| Compound | Symmetry | System | Method | Remark | Result | measured |
|---|---|---|---|---|---|---|
| hafnium titanate | I$\bar{4}$m2, No. 119 | under uniaxial strain of +3% in the [001] direction, other dimensions fixed | PBEsol | - | mean nearest-neighbour (NN) spacing 1.996 Å; shortest Ti–X distance (X in the first shell) 1.984 Å; first-shell Ti bond distance (max.) 1.999 Å | - |
| A15 niobium-tin | Pm$\bar{3}$n, No. 223 | - | WC | - | electronic density of states near the Fermi level (within about 0.2 eV) 1.447 states/eV per atom | - |
| TaVC$_{2}$ | P4/mmm, No. 123 | using the TaVN$_{2}$ cell parameters | r2SCAN | - | electronic density of states near the Fermi level (within about 0.2 eV) 0.465 states/eV per atom; Fermi velocity averaged over the Fermi surface 5.594 10⁵ m/s | - |
| ScAlN$_{2}$ | R$\bar{3}$m, No. 166 | +2% isotropic strain within the (11$\bar{2}$0) plane | PBE | - | average volume per atom 10.3 Å^3/atom | - |
| indium nitride | Fm$\bar{3}$m, No. 225 | using the YN cell parameters | r2SCAN | doubtful | electronic density of states near the Fermi level (within about 0.2 eV) 0.030 states/eV per atom | - |
| C15 TaV$_{2}$ | Fd$\bar{3}$m, No. 227 | uniaxially strained by +1.5% along [001] | r2SCAN | doubtful: the average over energy may be far from the value at the Fermi level itself, and can even change the other way | electronic density of states near the Fermi level (within about 0.2 eV) 1.308 states/eV per atom | - |
| orthorhombic TiNiSi | Pnma | +3% uniaxial strain along [010], other dimensions held | PBE | - | electronic density of states near the Fermi level (within about 0.4 eV) 0.616 states/eV per atom; energy relative to the unstrained structure 9.041 meV/atom; applied uniaxial stress (σ > 0 for tension) 7.485 GPa | - |
| Ge$_{2}$SiN$_{4}$ | Cc, No. 9 | -0.5% isotropic strain within the (001) plane | PBEsol | - | energy relative to the unstrained structure 0.929 meV/atom; mean in-plane stress σ$_{∥}$ (positive = tensile) -2.259 GPa | - |
| Co$_{3}$Pt$_{2}$Cu$_{3}$ | P4mm, No. 99 | +5.4% [001]/[110] shear strain | AM05 | - | electronic density of states near the Fermi level (within about 0.2 eV) 0.853 states/eV per atom; spin polarisation in the vicinity of the Fermi level -58.70 %; largest on-site spin moment 1.831 Bohr magnetons | - |
| Ti$_{3}$CoSi$_{8}$ | Pm$\bar{3}$m, No. 221 | using the CoNi$_{3}$Si$_{8}$ cell parameters | r2SCAN | - | electronic density of states near the Fermi level (within about 0.4 eV) 0.509 states/eV per atom | - |
| Fe5Pt2Ni3 | P2/m | - | PBEsol | - | average volume per atom 11.9 Å^3/atom | - |
| InGa$_{2}$AlAs$_{4}$ | Pm, No. 6 | under uniaxial strain of +2.4% in the [010] direction, other dimensions fixed | PBEsol | - | energy relative to the unstrained structure 4.874 meV/atom; applied uniaxial stress (σ > 0 for tension) 2.748 GPa | - |
| B1 zinc oxide | - | - | PBE | - | cell parameter a 4.338 Å; D$_{calc}$ 6.620 g/cm3; mean nearest-neighbour (NN) spacing 2.169 Å; shortest O–X distance (X in the first shell) 2.169 Å; first-shell O bond distance (max.) 2.169 Å | a = 4.28 Å (rock-salt (NaCl), metastable, retained after pressure release, energy-dispersive X-ray diffraction), density = 6.91 g/cm³ (rock salt) |
| HfTiS$_{4}$ | P2/m, No. 10 | +0.75% [010]/[001] shear strain | PBE+D3(BJ) | - | mean nearest-neighbour (NN) spacing 2.447 Å; shortest S–X distance (X in the first shell) 2.433 Å; first-shell S bond distance (max.) 2.518 Å | - |
| WGeSi | Cmcm, No. 63 | +1% isotropic strain within the (010) plane | r2SCAN | - | cell parameter a 4.673 Å; lattice parameter b 7.957 Å; c 4.670 Å; D$_{calc}$ 10.88 g/cm3; mean nearest-neighbour (NN) spacing 2.618 Å; shortest W–X distance (X in the first shell) 2.645 Å | - |
| ThP$_{2}$C | R$\bar{3}$m, No. 166 | - | MACE-MPA-0 (machine-learned potential) | doubtful: the cell is unstable against strain in DFT | single-crystal elastic constant C11 129.7 GPa; single-crystal elastic constant C12 161.9 GPa; single-crystal elastic constant C13 61.51 GPa; single-crystal elastic constant C33 146.3 GPa; single-crystal elastic constant C44 -10.74 GPa | - |
| LiYTe$_{2}$ | R$\bar{3}$m, No. 166 | using the LiSbTe$_{2}$ cell parameters | PET-OMat-S (machine-learned potential) | without LO-TO splitting | highest optical phonon frequency at Γ 220 cm-1 | - |
| RhCo | Imma | - | PBEsol | - | average volume per atom 12.1 Å^3/atom | - |
| GaAlN$_{2}$ | R3m, No. 160 | +3% isotropic strain within the (0001) plane | LDA | - | average volume per atom 11.2 Å^3/atom | - |
| CaPbSn2O6 | Amm2 | - | LAK | doubtful | m$_{h}$* (harmonic average over directions) 1.711 m_0 | - |
| Ru3Rh | P-6m2 | -0.5% biaxial strain in the (0001) plane | PBE | without LO-TO splitting | highest optical phonon frequency at Γ 256 cm-1 | - |
| CdZnO$_{2}$ | Pmc2$_{1}$, No. 26 | +2.25% isotropic strain within the (010) plane | PBE+D3(BJ) | without LO-TO splitting | highest optical phonon frequency at Γ 526 cm-1 | - |
| In$_{4}$B$_{4}$As$_{3}$Sb$_{5}$ | Pmm2, No. 25 | - | PET-OMat-S (machine-learned potential) | - | minimum optical phonon frequency ω$_{min}$ at the Γ point (imaginary modes negative) 21.21 cm-1 | - |
| Ga$_{4}$Se$_{3}$S | P3m1, No. 156 | - | PBE+D3(BJ) | - | CBM effective mass 0.13 m_0 | - |